| compound | space group | theory | bulk modulus [GPa] | experiment |
|---|---|---|---|---|
| Ni12Al11Si | P-3m1 | DFT (r2SCAN) | 179 | - |
| NaCu2MnTc4O12 | Immm | r2SCAN+U+rVV10 | 233 | - |
| BaGeAs2 | I-42d | DFT (r2SCAN) | 44 | - |
| La4CuMn3P3O4Te | P4/nmm | DFT (r2SCAN) | 78 | - |
| hafnium zirconium carbide (Hf7ZrC8) | Fm-3m | DFT (r2SCAN) | 244 | - |
| rock-salt lead selenide | Fm-3m | DFT (r2SCAN) | 52 | bulk modulus = 54.1 GPa (298 K) |
| titanium chromium cobalt silicide (Ti3CrCo4Si4) | Pm | DFT (r2SCAN) | 176 | - |
| iron osmium oxide (FeOsO4) | P-421m | DFT (r2SCAN) | 219 | - |
| bismuth ruthenium oxide (BiRuO3) | Cc | DFT (r2SCAN) | 140 | - |
| Mg2BeSi3N6 | Cc | DFT (r2SCAN) | 205 | - |
| Cs4Cu5ZnHf2F24 | C2/m | r2SCAN+U | 40 | - |
| iron indium gallium oxide (Fe2In3GaO9) | Cmcm | r2SCAN+U | 191 | - |